| compound | space group | case | method | remark | result | lab value |
|---|---|---|---|---|---|---|
| m-hafnia | - | (001) face, 7.9 Å thick | HSE06@PBE | - | electron affinity 2.36 eV | HfO2 (phase not stated): electron affinity 2.5 eV |
| InN | - | (10-10) film, about 12 Å thick | PBE | - | electron affinity 4.87 eV | - |
| TiW2NbSi4 | Pmm2 | neutral missing W atom (next to 6 Si, 4 Ti and 2 W), supercell size: 32 atoms | PBEsol | - | density of states within about 0.4 eV of the Fermi level 0.521 states/eV per atom | - |
| cadmium oxide | Fm-3m | neutral missing O atom, supercell size: 32 atoms | PBE | - | mean outward shift of the defect site's first shell of neighbours -0.003 Å; largest shift of a host atom 0.020 Å | - |
| Li2TaNbO6 | R3 | - | PBEsol | - | volume 10.5 Å³ per atom | - |
| γ-CuI | F-43m | Se substituting for I, 1 in 16 | MACE-MPA-0+D3(BJ) (machine-learned potential) | - | substitution energy 0.37 eV | - |
| Nb3MoS8 | R3m | free-standing 2D crystal, 2 layers thick | PBEsol | - | work function 6.25 eV | - |
| BaCa2As2 | Cmc2_1 | - | WC | - | hole mass (harmonic mean over directions) 0.362 m_e | - |
| MnFeTe2 | P-3m1 | (10-10) face, 7.0 Å thick | AM05 | - | net moment 1.26 μB per atom | - |
| SnSi4C5 | R3m | neutral C-on-Si antisite (site 3 of 4), 40 atoms per supercell, pure elements as reference | LDA | doubtful: it includes the strain energy of another functional's geometry | defect formation energy 4.46 eV | - |
| PdNi3 | Pmmm | - | PBEsol | - | lattice constant a 2.577 Å; lattice constant b 3.485 Å; lattice constant c 5.136 Å; density 10.17 g/cm³; mean distance to the nearest neighbour 2.456 Å; shortest distance between two atoms 2.393 Å | - |
| K2RbAu3Sb2 | R3m | - | PBEsol | doubtful | mean electronic relative permittivity 10.52; long-wavelength refractive index (mean over directions) 3.244 | - |
| In3PAs2 | P3m1 | (11-20) face, 8.5 Å thick | PBE | - | electron affinity 3.79 eV | - |
| rock-salt magnesium sulfide | Fm-3m | (001) face, 10.4 Å thick | r2SCAN+rVV10 | doubtful: it includes the strain energy of another functional's geometry | surface energy 0.64 J/m² | - |
| CdZn3Se4 | P-43m | - | PBE | - | energy of formation -0.67 eV per atom | - |
| MoSeTe | P-6m2 | As substitutional on Se, 1 of 8 replaced | revPBE | doubtful: it includes the strain energy of another functional's geometry | substitution energy 1.16 eV | - |
| TaTiB4 | P6/mmm | neutral missing B atom, supercell size: 24 atoms | PBEsol | - | density of states within about 0.4 eV of the Fermi level 0.166 states/eV per atom | - |
| GeTe | - | (11-20) film, about 8 Å thick, with Sn for the outermost Ge | r2SCAN+rVV10 | - | electron affinity 3.89 eV | - |
| TaNbCN | Imm2 | (100) face, 6.0 Å thick | PBE | - | mean distance to the nearest neighbour 2.111 Å; distance between the film's outermost nuclei 4.326 Å; shortest distance between two atoms 2.023 Å | - |
| In2AsSb | P3m1 | (11-20) face, 6.8 Å thick | HSE06 | - | electron affinity 4.05 eV | - |
| hafnium titanate | P-42_1m | (100) face, 7.1 Å thick | SevenNet-l3i5 (machine-learned potential) | - | surface energy 0.95 J/m² | - |
| Zn5S2Se2Te | Imm2 | (100) face, 4.0 Å thick | PBEsol | - | electron affinity 3.33 eV | - |
| NbSb5O6 | I4/mmm | - | PBEsol | - | volume 16.2 Å³ per atom | - |
| LaRuSi | P4/nmm | neutral Si interstitial, 24-atom cell, from the pure elements | PBE | - | defect formation energy 1.44 eV | - |